Computed values

According to r2SCAN+rVV10, KInTe2 (I4/mcm) has a highest principal lattice thermal conductivity (LTC) at room temperature from an r2SCAN phonon BTE calculation of 3.10 W/(m·K). At the r²SCAN level, CdBeTe₂ (No. 122) (temperature: 300) shows a highest principal lattice thermal conductivity (LTC) at room temperature from an r2SCAN phonon BTE calculation of 6.74 W/(m·K), an average lattice thermal conductivity κL at room temperature without isotope scattering (Boltzmann transport equation, r2SCAN) of 6.62 W/(m·K), a four-phonon scattering fraction for heat-carrying modes at room temperature from the Boltzmann transport equation with r2SCAN of 11.9 %, a phonon mean free path at which the normalized cumulative κL reaches 0.5 (BTE with r2SCAN, T = 300 K) of 153.2 nm, an aa component of the lattice thermal conductivity tensor at room temperature (BTE with r2SCAN force constants) of 6.74 W/(m·K) and a b-axis κl at room temperature obtained by solving the BTE with the r²SCAN functional of 6.74 W/(m·K). According to r²SCAN, Zn₂TeSe (No. 160) has a highest principal lattice thermal conductivity (LTC) at room temperature from an r2SCAN phonon BTE calculation of 11.47 W/(m·K). According to r2SCAN+rVV10, chalcopyrite cadmium tin diphosphide (No. 122) has a highest principal lattice thermal conductivity (LTC) at room temperature from an r2SCAN phonon BTE calculation of 17.03 W/(m·K).